Simulation summary

At the HSE06 level, a complex of fluorine substituting for oxygen and fluorine substituting for oxygen in monoclinic zirconium dioxide (#14) (charge +1, spin 1/2, on the O site with 3 Zr at a mean 2.09 Å and the O site with 3 Zr at a mean 2.09 Å, about C1 symmetry, nucleus: Zr with 7 O at 2.07 to 2.30 Å, 3.33 Å from the atom with the most spin) (remark: hardly checked against measurements for such a metal; much of the isotropic part may be the PAW potential's error; the isotropic part is numerically unsure by about 3 MHz; the orbital term is left out, and may be large; the isotropic part lacks core polarization) shows a zirconium-91 principal hyperfine coupling (smallest in magnitude) of 6.85 MHz, an intermediate-magnitude principal value of the ⁹¹Zr hyperfine tensor of 9.43 MHz and a ⁹¹Zr hyperfine interaction tensor eigenvalue of greatest magnitude of 11.6 MHz.
According to HSE06, a complex of scandium substituting for hafnium and titanium substituting for hafnium in ordered Hf0.5Zr0.5O2 (#7) (polar orthorhombic phase, Hf and Zr in alternate (001) planes, charge 0, spin 1/2, about C1 symmetry, nucleus: Zr with 7 O at 2.03 to 2.26 Å, 3.16 Å from the atom with the most spin) (remark: hardly checked against measurements for such a metal; a lower, rearranged state exists; the isotropic part is numerically unsure by about 3 MHz; the isotropic part lacks core polarization) has a zirconium-91 principal hyperfine coupling (smallest in magnitude) of 1.43 MHz, an intermediate-magnitude principal value of the ⁹¹Zr hyperfine tensor of 2.03 MHz and a ⁹¹Zr hyperfine interaction tensor eigenvalue of greatest magnitude of 2.10 MHz.
According to HSE06, a complex of yttrium substituting for hafnium and zirconium substituting for hafnium in hafnia (#29) (charge 0, spin 1/2, about C1 symmetry, nucleus: Zr with 7 O at 2.04 to 2.25 Å, part of the defect, 4.38 Å from the atom with the most spin) (remark: the isotropic part is numerically unsure by about 3 MHz; the electron may be partly the host's own; the isotropic part lacks core polarization) has a zirconium-91 principal hyperfine coupling (smallest in magnitude) of -0.03 MHz, an intermediate-magnitude principal value of the ⁹¹Zr hyperfine tensor of -0.13 MHz and a ⁹¹Zr hyperfine interaction tensor eigenvalue of greatest magnitude of -0.49 MHz.